Simulation summary

When a free-standing (001) film of 6 cation layers cut from anatase (I41/amd) TiO2 (2×2 cell, with 3 H2O taken up on each face per 57 Å² cell) is calculated with r²SCAN on r²SCAN+rVV10 geometries (remark: not checked against measurements; these methods wrongly put other TiO2 phases below rutile), the energy relative to the bulk rutile (P42/mnm) phase and free H2O at 0 K is 6.8 meV per cation and the energy of the crystal that it was cut from relative to the bulk rutile (P42/mnm) phase is -42.5 meV per cation.